NiCuSb2 [P-3m1], (10-10) surface, 10.5 Å film / DFT-LDA / vacuum work function 4.65 eV
Ir₂CoGe₄(001) surface [C2/m, No. 12], 11.1 Å film / HSE06 hybrid DFT / vacuum work function 4.55 eV
SrLa₃Zn₂(101) surface [P4/mmm, No. 123], 10.9 Å film / r2SCAN meta-GGA / vacuum work function 3.04 eV
V2RhPd2 [I4/mmm], (110) surface, 3.8 Å film / DFT (PBEsol) / vacuum work function 4.83 eV